* β-Si3N4 (P63/m), O on N's site next to interstitial O, charge 0, spin 1/2, on the N site with 3 Si at a mean 1.73 Å, about Cs symmetry, nucleus: Si with 1 O at 1.64 Å and 3 N at 1.71 to 1.73 Å, part of the defect, 1.64 Å from the atom with the most spin: HSE06 (remark: the isotropic part lacks core polarization) principal ²⁹Si hyperfine value (smallest in size) 18.7 MHz, principal ²⁹Si hyperfine value (middle in size) 20.7 MHz, principal ²⁹Si hyperfine value (largest in size) 20.8 MHz